InLiLaNaCl6 [No. 146]; PBEsol (remark: doubtful: the cell and its end members may not have kept one structure); ΔE_mix vs. R3 NaLaIn2Cl6 and R3 NaLaLi2Cl6: 25.52 meV/atom